rhombohedral Sb in R-3m, neutral interstitial hydrogen (H_i), 32-atom supercell, referenced to the pure elements; SevenNet-0 (machine-learned potential); defect formation energy 0.67 eV
ordered InP0.5As0.5 in P-4m2, neutral missing arsenic atom (v_As), 32-atom supercell, referenced to the pure elements; DFT (PBE) (remark: doubtful: it includes the strain energy of another functional's geometry); defect formation energy 1.56 eV
indium manganese oxide (InMnO3) in P63/mmc, neutral missing oxygen atom (v_O) (4-fold site), 30-atom supercell, referenced to the pure elements; DFT (PBEsol) (remark: not the ground state); defect formation energy 4.26 eV
TaSi4C5 in P3m1, neutral interstitial oxygen (O_i), 40-atom supercell, referenced to the pure elements; DFT (PBEsol); defect formation energy -1.50 eV
zinc-blende GaP in F-43m, neutral Ga-on-P antisite, 32-atom cell, P-rich; PBE+D3(BJ); defect formation energy 3.53 eV
hafnium tantalum niobium nitride (HfTaNbN3) in P21/m, neutral missing tantalum atom (v_Ta), 24-atom supercell, referenced to the pure elements; AM05 (remark: doubtful: it includes the strain energy of another functional's geometry); defect formation energy 0.64 eV
ordered Si0.5Ge0.5 in I-4m2, neutral missing germanium atom (v_Ge) (next to 2 Ge and 2 Si), 30-atom supercell, Si-rich conditions; PET-MAD-S 1.6 (machine-learned potential); defect formation energy 3.32 eV
sodium chromium selenide (NaCrSe2) in R-3m, neutral missing sodium atom (v_Na), 28-atom supercell, referenced to the pure elements; DFT (PBEsol); defect formation energy 1.94 eV